DFT results

gas-phase reaction WO2 → WO + O; CCSD(T)//PBE0-D3(BJ) (remark: not checked against measurements; spin-orbit coupling is treated only roughly; a ground state's spin is unsure); enthalpy of bond dissociation at 298 K 659.2 kJ/mol
hydrogenated a-Si containing 10 atomic percent hydrogen (represented by H₁₂Si₁₀₈), one HCl molecule, at one cell's lowest site, centred 2.2 Å from the nearest atom of the undisturbed glass, closest contact H to H 2.34 Å; PBE0-D3(BJ) on r2SCAN+rVV10 geometries (remark: not checked against measurements; a learned potential made the glass; for the intact gas, which may also react with the glass); ΔE_sol (free gas → dissolved state, negative if exothermic) -0.06 eV